Computed values

reaction Ru(acac)3* + O* → Ru(CH3C(O)CHC(CH2)O)(acac)2* + OH* on Ru(0001) precovered with 5.0 O per nm², 1.59 nm² cell, acac: acetylacetonate / rev-vdW-DF2 (remark: this method missed its lab check on clean surfaces' barriers) / activation energy Ea (reference: reactants adsorbed separately): 0.95 eV
rock-salt phase of GaN containing 18.8 at.% Mg (cation basis) with a compensating N-site vacancy fraction of 6.25%, fully relaxed, single Ga39Mg9N45 SQS / HSE06 on r²SCAN+rVV10 geometries (remark: this method missed its lab check) / calculated bandgap energy (counting any defect levels): 2.1 eV
N dopant at the O site of amorphous In-Zn-O with cation ratio In:Zn = 5:1, O site, first coordination shell in the undefected structure: 3 In at 2.05, 2.09, 2.09 Å / DFT (r2SCAN) (remark: a learned potential made the glass; not checked against measurements, and a related check on crystals missed; the RPA puts such levels lower in energy; one site in one model; may include the glass's own relaxation; in a larger cell the conduction band may take its electrons; includes a lasting rearrangement of the glass) / trap depth Ec − Et (+1/-1): 0.11 eV
atomic Cl on mixed-terminated (Al/Rh) RhAl(110) pre-dosed with 6.9 Cl per nm², surface cell area 1.01 nm² / r²SCAN+rVV10//rev-vdW-DF2 (remark: the same calculation in rev-vdW-DF2 missed its lab check on clean surfaces) / adsorption energy (negative values indicate binding): -3.11 eV / weakening of adsorption relative to the clean surface (positive if weaker): 0.58 eV
unsupported (001) nanosheet comprising 6 cationic layers of t-ZrO2 (P42/nmc), hkl in the 3.6 × 3.6 × 5.2 Å cell setting, 2 NH3/26 Å² adsorbed on each face / PBEsol on r²SCAN+rVV10 geometries (remark: not checked against measurements; the bare film is only metastable; it may have no barrier to the lower form; only metastable) / total-energy change on adsorption per NH3 added to the pristine slab (negative if stabilizing): -0.808 eV
wurtzite AlN (P63mc), (Hf_Al–Be_Al) defect complex, charge -1, spin 1/2, about C1 symmetry, nucleus: Hf with 5 N at 2.00 to 2.74 Å, part of the defect and with the most spin / r²SCAN on HSE06 geometries (remark: hardly checked against measurements for such a metal; the orbital term is left out, and may be large; the isotropic part lacks core polarization) / isotropic component of the ¹⁷⁷Hf hyperfine tensor: 101 MHz / ¹⁷⁷Hf dipolar HFC A_dip (A∥ = A_iso + 2A_dip): 18.7 MHz
β-ZrF4(100) with one added ZrF4 unit, reaction Zr(CO)* + CO(g) → Zr(CO)2* at the added Zr atom (originally bonded to 6 F), 1.54 nm² cell / rev-vdW-DF2//r²SCAN+rVV10 (remark: not checked against measurements) / reaction energy for uptake of the ligand: -0.26 eV
tetragonal (P42/nmc) ZrO2:Al,Cl with Al at a cation-site fraction of 6.25% and Cl at an anion-site fraction of 3.12%, fully relaxed, single Zr30Al2O62Cl2 SQS / r²SCAN+rVV10 / effective CN of Al: 4.0 / mean bond length around Al: 1.810 Å / effective CN of Zr: 6.3 / mean bond length around Zr: 2.144 Å / effective CN of O: 3.0 / mean bond length around O: 2.111 Å
the reaction Hf(NH3)(Cp)* → Hf(Cp)* + NH3* on Hf/N-terminated HfN(100) / rev-vdW-DF2 (remark: this method missed its lab check; only an estimate, as no saddle converged) / forward activation barrier from the adsorbed reactant: 0.45 eV
baddeleyite-type HfO2, Fe_i, energetically preferred configuration in each charge state / hybrid DFT (HSE06) (remark: the supercell may bias an open shell's anisotropy; not checked against measurements) / dE_f/dε_∥ ((001) biaxial strain, tension positive, charge state +1, EF = E_VBM): -110 meV/% / formation energy change per unit tensile strain under [100] uniaxial stress, q = +1, EF at the valence band maximum: -31 meV/%
amorphous In-Ga-Zn oxide (In:Ga:Zn = 4:1:1), In atom (bonded to 5 O and 1 H; to 5 O without the defect; 1.99 Å from the defect) at an O vacancy with one H 3.5 Å away (charge -1; as H on metal; the missing O was bonded to 2 In and 1 Ga; the metals nearest to the vacant site are In at 1.7 Å, In at 1.8 Å, In at 2.1 Å, In at 3.0 Å and In at 3.6 Å) / DFT (r2SCAN) (remark: such values missed their lab check, which had only other elements; a learned potential made the glass; it may ionize in a larger cell; metals trap two of the electrons, and in HSE06 such forms are almost never as stable as charge +1) / ¹¹⁵In quadrupolar coupling constant C_Q: -139 MHz / electric field gradient asymmetry parameter: 0.81
the transition state of the gas-phase protolysis Ir(EtCp)(CO)2 + CH3OH → Ir(CH3O)(CO)2 + EtCpH, singlet path; EtCpH: 1-ethylcyclopentadiene / ωB97X-D3(BJ) / incipient H–C bond distance: 1.28 Å / Mayer bond order (MBO) of the H–C bond being formed: 0.59